First-principles data

Compound, Case, Functional, Remark, Result
an O vacancy near the interface of GeO2 on Ge(111), "0.6 Å into the amorphous GeO2 from interface 1, at a site bonded to 2 Ge", HSE06, one site in one model; this method missed its lab check, "a_iso (73Ge, atom with the most spin, q = +1) -157.2 MHz"
an O vacancy near the interface of HfO2 on Ge(001), "0.2 Å into the amorphous HfO2 from interface 2, the lower (001) face of Ge against HfO2, at a site bonded to 2 Ge + 1 Hf", HSE06, one site in one model; the carrier is trapped on other atoms nearby; this method missed its lab check, "a_iso (73Ge, atom with the most spin, q = +1) -224.5 MHz"
Ga dangling bond (backed by two As and one O) with Ge in place of the Ga near the interface of Al2O3 on cation-terminated In0.5Ga0.5As(001), "0.3 Å into the In0.5Ga0.5As from interface 2, the lower cation-terminated (001) face of In0.5Ga0.5As against Al2O3", HSE06, one site in one model; the defect moves or rebonds away from this site; this method missed its lab check, "a_iso (73Ge, atom with the most spin, q = +1) -419.0 MHz"
H interstitial at the SiO2/Si0.5Ge0.5(001) interface (Si0.5Ge0.5 strained to Si), "4.0 Å into the Si0.5Ge0.5 from interface 2, bonded to 2 Si at charge +1, bonded to 1 Si at charge -1", HSE06, one site in one model; this method missed its lab check, "a_iso (73Ge, atom with the most spin, q = 0) -33.4 MHz"
Ge monovacancy near the interface between SiO2 and Ge(001), "0.8 Å into the Ge from interface 1, at a site bonded to 2 Ge + 2 O", HSE06, one site in one model; this method missed its lab check, "a_iso (73Ge, atom with the most spin, q = +1) -115.9 MHz"